First-principles data

Within r2SCAN, SnHgAg₂STe₃ in Cm is found to have an a of 8.813 Å, a b-axis length of 9.001 Å, a c-axis lattice parameter of 7.682 Å, a mass density of 6.285 g cm⁻³, an average distance from each atom to its closest neighbor of 2.630 Å and a β angle of the conventional unit cell of 124.6 °.
Within LDA, NbLu₂PO₈ in P-42m (remark: doubtful: it includes the strain energy of another functional's geometry) is found to have an enthalpy of formation of -3.38 eV per atom.